Calculated properties

* ordered Cd0.5Zn0.5Se in P3m1: r²SCAN+rVV10 formation energy -0.75 eV/atom